First-principles data

We ran r2SCAN with a full core hole on a random O atom in amorphous In-Ga-Zn oxide (In:Ga:Zn = 1:2:1) (defect-free) (remark: such values missed their lab check; a learned potential made the glass) and found that its onset of the O K-edge absorption (where the cross-section reaches 0.25 Mb, with 1 eV broadening, calibrated to ZnO's measured peak, mean over the 4 sites where it's bonded to 2 In, 1 Ga and 1 Zn) is 532.24 eV, its onset of the O K-edge absorption (where the cross-section reaches 0.25 Mb, with 1 eV broadening, calibrated to ZnO's measured peak, mean over the 5 sites where it's bonded to 1 In and 2 Ga) is 532.52 eV, its onset of the O K-edge absorption (where the cross-section reaches 0.25 Mb, with 1 eV broadening, calibrated to ZnO's measured peak, mean over the 3 sites where it's bonded to 1 In, 2 Ga and 1 Zn) is 532.84 eV, its onset of the O K-edge absorption (where the cross-section reaches 0.25 Mb, with 1 eV broadening, calibrated to ZnO's measured peak, mean over the 3 sites where it's bonded to 1 In, 1 Ga and 1 Zn) is 531.90 eV, its centroid of the O K-edge absorption (over 528 to 548 eV, with 1 eV broadening, calibrated to ZnO's measured peak, mean over 32 sites) is 538.60 eV and its centroid of the O K-edge absorption (over 528 to 548 eV, with 1 eV broadening, calibrated to ZnO's measured peak, lowest of 32 sites) is 538.06 eV.